Calculated properties

| Formula | Symmetry | Theory | Energy relative to the composition-weighted average of HgZnO2 and HgSrO2 in their R-3m forms [meV/atom] |
|---|---|---|---|
| monoclinic Hg2SrZnO4 | P2/m | r2SCAN+D3(BJ) | 77.42 |